First-principles data

| compound | space group | system | theory | M_tot per cell [μB] | largest atomic spin magnetic moment [μB] |
|---|---|---|---|---|---|
| cubic CuSc5S8 | No. 216 | neutral vacant S site (next to 4 Sc), supercell of 28 atoms | r²SCAN | 0.000 | 0.000 |
| cubic HfAg3NaS4 | No. 215 | Hg incorporated on the Na sublattice, substitution level 1/4 | optB88-vdW | 0.998 | 0.308 |
| monoclinic Hg2TeBr3 | No. 14 | neutral Li interstitial defect, supercell of 24 atoms | r²SCAN | 1 | 0.306 |
| InGaAl2N4 | I-42m | neutral Al vacancy, 32-atom cell | r²SCAN | 1 | 0.216 |